Computed values

We ran r²SCAN+rVV10 on the removal of one surface atom as SiF4(g) on initially bare Si(100), with buckled dimers (p(2×2)), after adsorbing 3.4 F per nm² (1.18 nm² cell) (remark: not checked against measurements; an upper bound) and found that its E_rem, lowest value among the sites found, any ligands sourced from the surface is 4.25 eV.